First-principles data

Within r2SCAN meta-GGA, Hf₂FeRh (space group P4/mmm) is found to have a states at Fermi level with spin-orbit coupling of 0.52 per eV per atom and a cohesive energy with spin-orbit coupling of 6.02 eV/atom.
Within r2SCAN meta-GGA, Yb₆RuO₁₂ (space group R3̄) is found to have a states at Fermi level with spin-orbit coupling of 0.55 per eV per atom.
PtTeS (space group C2/m) was studied in r2SCAN+rVV10, where its states at Fermi level with spin-orbit coupling equals 0.18 per eV per atom.
Within r2SCAN meta-GGA, Tl₂CuCrS₄ (space group Fddd) is found to have a states at Fermi level with spin-orbit coupling of 0.27 per eV per atom.
K₃Au₅In (space group Imma) was studied in r2SCAN meta-GGA, where its states at Fermi level with spin-orbit coupling equals 0.29 per eV per atom.
La5BiAs4 (space group I4/mmm) was studied in r2SCAN+rVV10, where its states at Fermi level with spin-orbit coupling equals 0.09 per eV per atom.
Within r2SCAN meta-GGA, Y₂AuSi₂ (space group C2/m) is found to have a states at Fermi level with spin-orbit coupling of 0.55 per eV per atom.
W7Cr (space group R-3m) was studied in r2SCAN meta-GGA, where its states at Fermi level with spin-orbit coupling equals 0.43 per eV per atom and its cohesive energy with spin-orbit coupling equals 7.01 eV/atom.